Simulation summary

1. YNiZn4 (space group R3m, No. 160): PBEsol+DMFT maximum long-time d-shell magnetic moment in the paramagnetic phase 0.048 Bohr magnetons, max. instantaneous d moment 0.925 Bohr magnetons, quasiparticle mass renormalization 1.063
2. L12-ordered Fe3Pt, (111) biaxial strain, ε = -1.5%: PBEsol+DMFT maximum long-time d-shell magnetic moment in the paramagnetic phase 2.268 Bohr magnetons, max. instantaneous d moment 2.637 Bohr magnetons
3. CoRu3Pd4Si4 (space group I-42m, No. 121): PBEsol+DMFT maximum long-time d-shell magnetic moment in the paramagnetic phase 0.617 Bohr magnetons, max. instantaneous d moment 1.527 Bohr magnetons, quasiparticle mass renormalization 1.407
4. Co3Ga2Ge (space group Cmmm): PBEsol+DMFT maximum long-time d-shell magnetic moment in the paramagnetic phase 0.326 Bohr magnetons, max. instantaneous d moment 1.379 Bohr magnetons, quasiparticle mass renormalization 1.619
5. MnC2N2SeS (space group Cm): PBEsol+DMFT (remark: not the ground state) maximum long-time d-shell magnetic moment in the paramagnetic phase 4.752 Bohr magnetons, max. instantaneous d moment 4.778 Bohr magnetons
6. TiPt2 (space group I4/mmm, No. 139): PBEsol+DMFT maximum long-time d-shell magnetic moment in the paramagnetic phase 0.099 Bohr magnetons, max. instantaneous d moment 1.535 Bohr magnetons, quasiparticle mass renormalization 1.073
7. WCoPt (space group Imm2, No. 44): PBEsol+DMFT maximum long-time d-shell magnetic moment in the paramagnetic phase 0.289 Bohr magnetons, max. instantaneous d moment 1.486 Bohr magnetons, quasiparticle mass renormalization 1.367
8. Pb4ZnCuO6 (space group C2/m, No. 12): PBEsol+DMFT maximum long-time d-shell magnetic moment in the paramagnetic phase 0.765 Bohr magnetons, max. instantaneous d moment 0.919 Bohr magnetons
9. Ti2ZnN MAX phase: PBEsol+DMFT maximum long-time d-shell magnetic moment in the paramagnetic phase 0.112 Bohr magnetons, max. instantaneous d moment 1.574 Bohr magnetons, quasiparticle mass renormalization 1.179
10. CoAl2 (space group Fm-3m): PBEsol+DMFT maximum long-time d-shell magnetic moment in the paramagnetic phase 0.120 Bohr magnetons, max. instantaneous d moment 1.305 Bohr magnetons, quasiparticle mass renormalization 1.253
11. B19 TiPd: PBEsol+DMFT maximum long-time d-shell magnetic moment in the paramagnetic phase 0.308 Bohr magnetons, max. instantaneous d moment 1.677 Bohr magnetons, quasiparticle mass renormalization 1.282
12. NbW2S4Te2 (space group Cm, No. 8): PBEsol+DMFT maximum long-time d-shell magnetic moment in the paramagnetic phase 0.088 Bohr magnetons, max. instantaneous d moment 1.686 Bohr magnetons, quasiparticle mass renormalization 1.033